Compound	Space group	Method	Result
ZnSc4C2S	P-6m2, No. 187	PBEsol	single-crystal elastic constant C33 72.51 GPa; single-crystal elastic constant C44 15.36 GPa; Poisson's ratio (Voigt–Reuss–Hill average) 0.331; polycrystalline longitudinal sound velocity 5.605 km s⁻¹; shear sound speed (polycrystalline) 2.817 km s⁻¹; Debye temperature (elastic) 373.7 K
RhCu4	I4/m, No. 87	PBEsol	single-crystal elastic constant C33 235.5 GPa; single-crystal elastic constant C44 89.42 GPa; Poisson's ratio (Voigt–Reuss–Hill average) 0.355; polycrystalline longitudinal sound velocity 5.196 km s⁻¹; shear sound speed (polycrystalline) 2.466 km s⁻¹; Debye temperature (elastic) 362.2 K
TaPt2S3Se3	P3m1	HSE06+D3(BJ)	single-crystal elastic constant C33 45.54 GPa; single-crystal elastic constant C44 34.34 GPa; Poisson's ratio (Voigt–Reuss–Hill average) 0.228
SrScAg2	P4/mmm, No. 123	PBEsol	single-crystal elastic constant C33 93.25 GPa; single-crystal elastic constant C44 25.20 GPa; orientationally averaged unscreened plasma frequency 4.374 eV; in-plane Drude plasma frequency 4.654 eV; ω_p ∥ c 3.751 eV; directionally averaged resistivity–mean free path product 11.22 10⁻¹⁶ Ω m²
Cd3MgTe4	P-4m2, No. 115	PBEsol	single-crystal elastic constant C33 50.19 GPa; single-crystal elastic constant C44 18.65 GPa; Poisson's ratio (Voigt–Reuss–Hill average) 0.350; polycrystalline longitudinal sound velocity 3.306 km s⁻¹; shear sound speed (polycrystalline) 1.589 km s⁻¹; Debye temperature (elastic) 164.2 K
Mg2TeF2	I4/mmm	PBEsol	single-crystal elastic constant C33 132.5 GPa; single-crystal elastic constant C44 20.72 GPa; Poisson's ratio (Voigt–Reuss–Hill average) 0.320; polycrystalline longitudinal sound velocity 4.979 km s⁻¹; shear sound speed (polycrystalline) 2.562 km s⁻¹; Debye temperature (elastic) 344.4 K
YAgSe2	P3m1, No. 156	PBEsol	single-crystal elastic constant C33 87.79 GPa; single-crystal elastic constant C44 8.53 GPa; highest zone-center phonon frequency of the computed cell 208.7 cm-1; Poisson's ratio (Voigt–Reuss–Hill average) 0.385; polycrystalline longitudinal sound velocity 3.782 km s⁻¹; shear sound speed (polycrystalline) 1.635 km s⁻¹
NbPd6Sb	P4/mmm, No. 123	PBEsol	single-crystal elastic constant C33 280.7 GPa; single-crystal elastic constant C44 93.94 GPa; Poisson's ratio (Voigt–Reuss–Hill average) 0.339; polycrystalline longitudinal sound velocity 5.018 km s⁻¹; shear sound speed (polycrystalline) 2.479 km s⁻¹; Debye temperature (elastic) 332.7 K
Cd5MgSe3Te3	P3m1	PBEsol	single-crystal elastic constant C33 73.86 GPa; single-crystal elastic constant C44 11.54 GPa; Poisson's ratio (Voigt–Reuss–Hill average) 0.361; polycrystalline longitudinal sound velocity 3.410 km s⁻¹; shear sound speed (polycrystalline) 1.589 km s⁻¹; Debye temperature (elastic) 169.8 K
BaIrRhO6	P312	PBEsol	single-crystal elastic constant C33 91.20 GPa; single-crystal elastic constant C44 30.09 GPa; Poisson's ratio (Voigt–Reuss–Hill average) 0.341; polycrystalline longitudinal sound velocity 4.551 km s⁻¹; shear sound speed (polycrystalline) 2.234 km s⁻¹; Debye temperature (elastic) 305.3 K
TiAgAu	I4mm, No. 107	PBEsol	single-crystal elastic constant C33 258.0 GPa; single-crystal elastic constant C44 78.60 GPa; maximum local spin moment 0.303 Bohr magnetons
Sn2ZrS3Te3	P3m1, No. 156	rVV10	single-crystal elastic constant C33 34.87 GPa; single-crystal elastic constant C44 7.14 GPa; Poisson's ratio (Voigt–Reuss–Hill average) 0.317
SrMnIrP2	I-4m2	r2SCAN	single-crystal elastic constant C33 95.31 GPa; single-crystal elastic constant C44 36.46 GPa; Poisson's ratio (Voigt–Reuss–Hill average) 0.271; polycrystalline longitudinal sound velocity 4.735 km s⁻¹; shear sound speed (polycrystalline) 2.656 km s⁻¹; Debye temperature (elastic) 336.8 K
CuInBr4	I-4, No. 82	PBEsol	single-crystal elastic constant C33 17.94 GPa; single-crystal elastic constant C44 8.66 GPa; Poisson's ratio (Voigt–Reuss–Hill average) 0.211; polycrystalline longitudinal sound velocity 1.800 km s⁻¹; shear sound speed (polycrystalline) 1.089 km s⁻¹; Debye temperature (elastic) 114.4 K
ZnNi2AuN	P4/mmm, No. 123	PBEsol	single-crystal elastic constant C33 229.9 GPa; single-crystal elastic constant C44 39.82 GPa; orientationally averaged unscreened plasma frequency 3.331 eV; in-plane Drude plasma frequency 3.189 eV; ω_p ∥ c 3.599 eV; directionally averaged resistivity–mean free path product 13.43 10⁻¹⁶ Ω m²
YIrCoSi2	I-4m2, No. 119	HSE06	single-crystal elastic constant C33 295.0 GPa; single-crystal elastic constant C44 122.0 GPa; Poisson's ratio (Voigt–Reuss–Hill average) 0.223; polycrystalline longitudinal sound velocity 6.224 km s⁻¹; shear sound speed (polycrystalline) 3.715 km s⁻¹; Debye temperature (elastic) 492.1 K
Ti3GaC2	P63/mmc	HSE06	single-crystal elastic constant C33 330.6 GPa; single-crystal elastic constant C44 135.9 GPa; Poisson's ratio (Voigt–Reuss–Hill average) 0.178; polycrystalline longitudinal sound velocity 8.373 km s⁻¹; shear sound speed (polycrystalline) 5.242 km s⁻¹; Debye temperature (elastic) 743.6 K
BaNbCuAs2	I-4m2, No. 119	PBEsol	single-crystal elastic constant C33 91.95 GPa; single-crystal elastic constant C44 32.16 GPa; orientationally averaged unscreened plasma frequency 2.791 eV; in-plane Drude plasma frequency 3.157 eV; ω_p ∥ c 1.856 eV; directionally averaged resistivity–mean free path product 18.21 10⁻¹⁶ Ω m²
K2SnTeO6	R3, No. 146	PBEsol	single-crystal elastic constant C33 83.95 GPa; single-crystal elastic constant C44 22.72 GPa; Poisson's ratio (Voigt–Reuss–Hill average) 0.296; polycrystalline longitudinal sound velocity 4.956 km s⁻¹; shear sound speed (polycrystalline) 2.666 km s⁻¹; Debye temperature (elastic) 355.3 K
CaIrCoSi2	I-4m2, No. 119	PBEsol	single-crystal elastic constant C33 219.5 GPa; single-crystal elastic constant C44 87.04 GPa; orientationally averaged unscreened plasma frequency 4.235 eV; in-plane Drude plasma frequency 3.844 eV; ω_p ∥ c 4.924 eV; directionally averaged resistivity–mean free path product 15.80 10⁻¹⁶ Ω m²
Sr2CdO3	I4/mmm, No. 139	PBEsol	single-crystal elastic constant C33 192.6 GPa; single-crystal elastic constant C44 51.41 GPa; Poisson's ratio (Voigt–Reuss–Hill average) 0.264; polycrystalline longitudinal sound velocity 5.418 km s⁻¹; shear sound speed (polycrystalline) 3.068 km s⁻¹; Debye temperature (elastic) 406.2 K
Al5P2As2Sb	I-4m2, No. 119	PBEsol	single-crystal elastic constant C33 105.0 GPa; single-crystal elastic constant C44 48.77 GPa; Poisson's ratio (Voigt–Reuss–Hill average) 0.276; Vickers hardness (empirical model) 5.817 GPa; polycrystalline longitudinal sound velocity 6.072 km s⁻¹; shear sound speed (polycrystalline) 3.378 km s⁻¹
Ba2AuO2Br	R-3m, No. 166	BLYP	single-crystal elastic constant C33 57.77 GPa; single-crystal elastic constant C44 10.59 GPa; Poisson's ratio (Voigt–Reuss–Hill average) 0.335; polycrystalline longitudinal sound velocity 3.121 km s⁻¹; shear sound speed (polycrystalline) 1.555 km s⁻¹; Debye temperature (elastic) 168.9 K
ZrTiZn2Si4	P4mm, No. 99	PBEsol	single-crystal elastic constant C33 203.5 GPa; single-crystal elastic constant C44 90.07 GPa; Poisson's ratio (Voigt–Reuss–Hill average) 0.222; polycrystalline longitudinal sound velocity 6.737 km s⁻¹; shear sound speed (polycrystalline) 4.027 km s⁻¹; Debye temperature (elastic) 541.5 K